DFT results

NbCr3Al2C2 [P3m1, trigonal], (0001) biaxial strain, ε = -2% | HSE06 | calculated bandgap energy: 0.00 eV
GeSe2 [P21/c] | rev-vdW-DF2 | calculated bandgap energy: 1.09 eV; vs measured: GeSe2 (amorphous): optical gap 2.1 eV (298 K)
DyRbSe2 [R-3m, rhombohedral] | HSE06 (remark: doubtful: the run may have ended in a false, metastable or unconverged electronic or spin state) | calculated bandgap energy: 0.00 eV
Ba3Sc2Bi4 [C2/m, monoclinic], (100) biaxial strain, ε = +1.5% | HSE06 | calculated bandgap energy: 0.80 eV
MgIn2Se2Te2 [C2], -3.6% biaxial strain in the (001) plane | evGW0@r²SCAN | calculated bandgap energy: 2.13 eV
C8H20Cu2I2N4S4 [P-1], +1.5% biaxial strain in the (010) plane | rVV10 (remark: doubtful: the cell isn't fully relaxed) | calculated bandgap energy: 1.92 eV
ordered SnS1.5Se0.5 [C2/m, monoclinic], (001) in-plane biaxial strain of +2%, no out-of-plane cell relaxation | rev-vdW-DF2 | calculated bandgap energy: 0.59 eV
C14H30Cl2N4O8 [P1, triclinic], under an applied pressure of 3 GPa | M05-2X | calculated bandgap energy: 8.93 eV
V3Se [I-42m, tetragonal], under uniaxial strain of +4.5% in the [001] direction, other dimensions fixed | GGA-PBEsol | calculated bandgap energy: 0.00 eV
Y2NBi [P4/nmm, tetragonal], +4.5% shear, axes [100] and [001] | GGA-PBEsol | calculated bandgap energy: 0.00 eV
Pt2NiAgCo8 [P2/m, monoclinic], lattice parameters set to Pt2NiAgCu8 values | HSE06 | calculated bandgap energy: 0.00 eV
IrCoAl2 [P4/mmm, tetragonal], (001) biaxial strain, ε = +3% | HSE06 | calculated bandgap energy: 0.00 eV
YLuIn2Al4 [P4/mmm, tetragonal] | GGA-PBEsol | calculated bandgap energy: 0.00 eV
ordered CdSe0.25Te0.25S0.5 [Amm2, orthorhombic], (100) biaxial strain, ε = -1.6% | HSE06@PBE | calculated bandgap energy: 1.22 eV
Ba2VO3 [C2/m, monoclinic], lattice parameters set to Sr2VO3 values | HISS | calculated bandgap energy: 2.18 eV
Hf4ZrTiS2Se10 [P1], +2% biaxial strain in the (001) plane | HSE06+D3(BJ) | calculated bandgap energy: 1.01 eV